First-principles data

## free-standing (011) slab of polar orthorhombic (Pca21) ZrO₂ with 8 cation layers, [001] polar axis, 1×2 in-plane cell, 3 OH⁻ per 76 Å² cell bound to the positive side, each balanced by one H⁺ bound to the negative side
LDA on r²SCAN+rVV10 geometries results
remark: not checked against measurements; it may have no barrier to the lower form; sensitive to the arrangement of H; only metastable
E_vac(P+ face) − E_vac(P− face): -0.08 eV

## HfO2/SiO2 on Si0.75Ge0.25(001) strained to Si, O atom (bonded to 4 Hf at 2.10 to 2.24 Å; 4.9 Å into the amorphous HfO2 from the SiO2/HfO2 interface nearest the channel's upper face) in a stack
HSE06 ΔSCF results
remark: atoms' shifts narrowly missed their lab check; one small model of the interface; the alloy is an ordered stand-in; includes this model's interface dipole
O 1s binding energy minus its mean inside the amorphous SiO₂ on the top side of the channel: -1.04 eV

## oxygen vacancy in amorphous indium–gallium–zinc oxide (In:Ga:Zn atomic ratio 1:2:1), sample of 32 electron-trapping sites, Fermi energy at the conduction band edge
HISS results
remark: a learned potential made the glass; not checked against measurements
fraction of sites with stable charge state 0: 91 %
fraction of sites with stable charge state +2: 9 %

## hydroxyl-terminated monoclinic HfO₂(1̄11) with 2.3 terminal and 2.3 bridged OH per nm², band of the bend of OH bonded to Hf (one mode per cell) at the reacting site before the step (O)2HfCl2* + H2O → (O)2HfCl(OH)* + HCl (earlier: HfCl4 binds at O-H and loses Cl as HCl, then the grafted group loses Cl as HCl to another O-H), computational cell 1.3 nm² in area
r²SCAN+rVV10 results
relative contribution of the named vibration to the band: 74 %

## gas-phase reaction RuCpEt(CO)2 + HF → RuCpF(CO)2 + C2H6
ωB97M-V//PBE0-D3(BJ) results
remark: not checked against measurements
molar enthalpy of reaction, Δ_rH_m, at 298 K: -16.4 kJ mol⁻¹
ΔG_r at 298 K and 1 bar: -20 kJ mol⁻¹
ΔG_r at 500 K and 1 bar: -23 kJ mol⁻¹
ΔG_r at 700 K and 1 bar: -26 kJ mol⁻¹

## the gas-phase ion-pair formation e⁻ + TaOI2 → TaI2⁺ + O⁻ + e⁻
r²SCAN-D4//ωB97X-D3(BJ) results
remark: not checked against measurements
thermochemical threshold at 0 K: 14.07 eV

## AlN, Be_{Al} defect, defects of charge -1 at 1×10²⁰ cm⁻³, 300 K, single-mode relaxation time approximation, no scattering by free electrons or holes
r²SCAN + T-matrix and Boltzmann transport results
remark: this method missed its lab check on dopants that give free carriers; the defect's scattering is probably a little low
upper cutoff frequency for 50% of the cumulative phonon thermal conductivity: 4.4 THz
mean free path below which phonons carry 50% of the heat: 410 nm

## gas-phase ligand exchange SiH3N(CH3)2 + SiH3N(CH3)2 → SiH2(N(CH3)2)2 + SiH4
CCSD(T)//ωB97X-D3(BJ) results
remark: not checked against measurements
H(products) − H(reactants) at 298 K: -26.4 kJ mol⁻¹

## amorphous gallium-zinc oxide (5:1 Ga:Zn), O atom (bonded to 2 Ga and 1 Zn; 2.91 Å from the defect) at an O vacancy holding one H (charge -1; as H on metal; the missing O was bonded to 2 Ga and 2 Zn; nearest metals Ga at 1.4 Å, Ga at 1.7 Å, Ga at 2.1 Å, Ga at 3.0 Å and Ga at 3.6 Å)
HSE06 on r²SCAN geometries results
remark: such values missed their lab check; a learned potential made the glass; metals trap two of the electrons, and in HSE06 such forms are almost never as stable as charge +1
¹⁷O NMR quadrupolar coupling parameter C_Q: 4.27 MHz

## gas-phase reaction Cr(acnac)3 → Cr(acnac)2 + acnac, acnac: 4-methylamino-3-penten-2-onato
PBE0-D3(BJ) results
interatomic distance from chromium to the nitrogen atom of the leaving ligand in the reactant: 2.051 angstrom
interatomic distance from chromium to the oxygen atom of the leaving ligand in the reactant: 1.959 angstrom
total Wiberg-Mayer bond order to the leaving ligand: 0.81
Q_Bader(L), L = leaving ligand, reactant geometry: -0.63 e
vertical bond dissociation energy, electronic energy only: 490 kJ mol⁻¹

## 5-atom In cluster on Ru(0001), with a full layer of H in fcc hollows, lowest-energy structure found, unreacted with the surface
RPBE results
remark: the same calculation in r2SCAN+rVV10 missed its lab check; a larger cell may hold a lower, longer shape
island binding energy per atom with respect to well-separated adatoms (> 0 if bound): -0.06 eV
detachment energy of one atom to an isolated adatom: -0.10 eV
E_b/n relative to isolated gas-phase atoms (positive = bound): 1.84 eV
energy to split into supported clusters of 3 and 2 atoms: -0.11 eV

## rutile GeO2 (space group P42/mnm), As on Ge's site next to a vacancy of Ge, in its lowest form at each charge
DD-r²SCAN results
remark: not checked against measurements
trap level E_t − E_v (-2/-3): 2.51 eV
pressure coefficient of the (-2/-3) transition level relative to the valence band maximum: 9 meV/GPa
shift per unit pressure of the (-2/-3) trap depth measured from the conduction band edge, E_C − E_T: 44 meV/GPa

## wurtzite GaN (space group P63mc), Ca on Ga's site next to a vacancy of N, net spin 0 μB at charge +2 and 1 μB at charge +1
HSE06 + one-dimensional multiphonon theory results
remark: other routes probably dominate; such values missed their lab check badly, and real capture can be far faster
electron capture cross-section σ_n at room temperature via direct multiphonon emission, defect charge q = +2 before capture: 9.1e-19 cm²
electron capture cross-section σ_n at 150 K via direct multiphonon emission, defect charge q = +2 before capture: 4.5e-20 cm²
electron capture cross-section σ_n at 450 K via direct multiphonon emission, defect charge q = +2 before capture: 1e-17 cm²
nonradiative electron capture coefficient at room temperature, direct multiphonon emission, for a center initially in charge state +2: 2.4e-11 cm³/s
activation energy of the electron capture cross-section near 300 K, charge state +2: 0.15 eV

## first transition state in the aqueous cleavage of the Si-C bond of Si(OH)3-CH=CH2 (a cluster model of a low-k film, as made or after a plasma) by HF2⁻, 3 further explicit waters, etchant at 1 mol/L, associative path; at this point: Si-F forms
ωB97M-V/SMD//B3LYP-D4 results
Si-C Wiberg bond order (bond to the leaving group): 0.75
q_IAO(central Si): 1.81 e
IAO charge on the leaving C: -0.59 e
Wiberg bond index of the forming Si–F bond: 0.20

## β-Ga2O3 (space group C2/m), vacancy of O, on the O site with 3 Ga neighbours at a mean 1.91 Å, net spin 0 μB at charge +2 and 1 μB at charge +1, in a metastable form at charge +2
HISS results
remark: one charge is never the lowest (negative U); one vibration describes it poorly; the host also self-traps holes; such barriers missed their lab check, and real ones can be far lower
classical h⁺ capture barrier (CCD curve crossing, q_initial = +1): 0.86 eV

## underdense amorphous InGaZnO₄ of density 4.75 g/cm³, In atom (neighbours O at 2.03, 2.07, 2.12, 2.19 and 2.27 Å; nearest metal Zn at 2.98 Å; 4.43 Å from the defect) at interstitial H (charge 0; as H on metal; nearest metals Zn at 1.6 Å, Ga at 3.5 Å, Ga at 4.1 Å, Ga at 4.2 Å and In at 4.4 Å)
HSE06 on r²SCAN geometries results
remark: a learned potential made the glass; this form is never the stable one in HSE06
s contribution to the local spin moment in the PAW sphere: -0.002 electrons
p-orbital spin population in the atom's PAW sphere: 0.000 electrons
d-orbital spin population in the atom's PAW sphere: 0.002 electrons

## Cl atom transfer from adsorbed SiClI₂ to the Si-terminated NbSi₂(101̄2) surface, leaving SiI₂*
rev-vdW-DF2 results
remark: this method missed its lab check
barrier height from the adsorbed reactant to the transition state: 0.34 eV

## Al–Ge pair (neutral atoms, isolated), stationary Ge atom bombarded by Al at the stated lab energy, classical treatment, repulsive wall only, lowest state found
scalar-relativistic r²SCAN results
remark: not checked against measurements
nuclear stopping cross section at 137 eV: 167 eV Å²
nuclear stopping cross section at 411 eV: 292 eV Å²
nuclear stopping cross section at 1371 eV: 490 eV Å²
nuclear stopping cross section at 4114 eV: 676 eV Å²

## gas-phase reaction Ru(CH2CHCH2)2(cod) → RuH(CH2CHCH2)(cod) + CH2CCH2, cod: 1,5-cyclooctadiene
ωB97M-V results
remark: this method missed its lab check on main-group barriers; the saddle lies below the separated products; a bond opens before this saddle, over an unknown barrier
ΔH‡ at 298 K for one step: 137.2 kJ mol⁻¹
activation entropy at 298 K and 1 bar (one step): 17 J/(mol K)

## gas-phase reaction TaCl4(acac) → TaCl4 + acac, acac: acetylacetonato
a collision-limit estimate on PBE0-D3(BJ) results
remark: not checked against measurements
log10 of the upper limit to the high-pressure-limit rate constant (s⁻¹) at 200 °C: -23.1
log10 of the upper limit to the high-pressure-limit rate constant (s⁻¹) at 300 °C: -15.4
log10 of the upper limit to the high-pressure-limit rate constant (s⁻¹) at 400 °C: -10.0

## Sc–Au pair (neutral atoms, isolated), lowest electronic state found, interaction energy divided by the bare nuclear Coulomb repulsion
scalar-relativistic r²SCAN results
remark: not checked against measurements
screening function χ at an internuclear separation of 0.3 Å: 0.118
screening function χ at an internuclear separation of 0.35 Å: 0.0921
screening function χ at an internuclear separation of 0.4 Å: 0.0723
screening function χ at an internuclear separation of 0.45 Å: 0.0574
screening function χ at an internuclear separation of 0.5 Å: 0.0462
screening function χ at an internuclear separation of 0.6 Å: 0.0310

## AbA CaC AcA configuration of a WSe₂/MoSe₂/WSe₂ heterostack (bottom → top), site letters run upward, cations lowercase and anions uppercase, layers constrained to equal in-plane lattice constants
DFT-LDA results
remark: not checked against measurements
valence-band maximum (VBM) vs. vacuum above the slab: -5.148 eV
energy of the conduction band bottom with the top-side vacuum level set to zero: -4.153 eV

## cubic W (space group Im3̄m), Oᵢ defect
r²SCAN + defect scattering theory results
remark: spin-orbit coupling would change it
residual resistivity increase per at.% of defects, dilute limit: 7.03 μΩ cm per at.%

## the gas-phase ion-pair formation e⁻ + RuH3 → RuH2⁺ (rearranged) + H⁻ + e⁻
ωB97M-V//ωB97X-D3(BJ) results
remark: not checked against measurements
thermochemical threshold at 0 K: 9.06 eV

## Rh(cod)Cp adsorbed on Rh(111), cod: 1,5-cyclooctadiene
rev-vdW-DF2 results
remark: this method missed its lab check
formation energy (against Rh(cod)Cp(g)): -1.54 eV
ΔE_f (vs. Rh(s), CH₄(g), H₂(g)): 12.39 eV

## Si(100)-(2×1), with one OH and one H on each dimer, and every OH on the same side of the row versus amorphous HfO2 with 6.7 OH per nm², initial uptake of MoO2Cl2 after the inhibitor (dimethylamino)trimethylsilane (100 Pa; a layer with a one-molecule gap in each cell wherever it stays), P_prec = 10 Pa
transition-state theory on rev-vdW-DF2//r²SCAN+rVV10 (no better than guessing on published processes) results
remark: this method missed its lab check on sticking probabilities; first steps on ideal surfaces, not a film's selectivity; one patch of a glass that a learned potential made; this approach missed its lab check on selectivity; uptake on hydroxylated Si is rough
log10 of the uptake rate on hydroxylated Si over that on HfO2 (250 °C): -6.0

## single Cu adatom at a B-type step on Cu(111) with Mn in every other edge site
RPBE results
remark: the added element's arrangement is assumed
adatom energy at the step bottom relative to the terrace: -0.488 eV

## hydrogen-occupied oxygen vacancy (one H) in a-In-Ga-Zn-O, metal atomic ratio In:Ga:Zn = 10:1:1, charge +1, with H bonded to Ga at 1.79 Å, Zn at 2.03 Å, In at 2.20 Å, and 2.51 Å from the nearest O
r²SCAN results
remark: a learned potential made the glass; this method's wavenumbers just missed their lab check
highest harmonic vibrational frequency of H: 1176 cm-1
Bader charge of the hydrogen atom: -0.50 e

## gas-phase dissociation CoCp2 → CoCp + Cp
r²SCAN-D4//ωB97X-D3(BJ) results
remark: not checked against measurements; a ground state's spin is unsure
0 K bond dissociation energy: 3.98 eV

## gaseous tris(dimethylamido)indium (In(NMe2)3), N atom (bonded to 2 C and In; one of 3 alike), single molecule in vacuum
r²SCAN ΔSCF on r²SCAN+rVV10 geometries results
remark: its lab check passed, but lacked some of these elements
N 1s binding energy (referenced to the vacuum level, calibrated to one measured line): 403.22 eV
ΔE_B(N 1s) relative to N bound to 3 H in NH₃(g): -2.30 eV
N 1s CLS in the initial-state approximation, relative to N bonded to 3 H in an isolated NH₃ molecule: 0.06 eV
screening term in ΔE_B(N 1s) relative to N bound to 3 H in NH₃(g): -2.36 eV

## α-Al2O3 (space group R-3c), C on Al's site next to interstitial O, charge +2, C1 symmetry, local vibrational mode: the 5th highest of 5
r²SCAN results
remark: its lab check passed, but had no case like this; may lie within the host's longitudinal optical band
harmonic frequency: 911 cm-1
harmonic LVM frequency with the defect's ¹⁶O replaced by ¹⁸O: 903 cm-1

## SiN(C(CH₃)(NCH₃))(CH₃)* + H* formation from SiHN(C(CH₃)(NCH₃))(CH₃)* on a (111)-oriented Ir surface
harmonic transition-state theory on optB88-vdW//rev-vdW-DF2 results
remark: the same calculation in rev-vdW-DF2 missed its lab check on barriers
log10(k_f/s⁻¹) at 200 °C: 4.1
log10(k_f/s⁻¹) at 300 °C: 5.6
log10(k_f/s⁻¹) at 400 °C: 6.6
common logarithm of the rate constant of the back reaction in s⁻¹ per site, at 300 °C and unit coverages: 5.3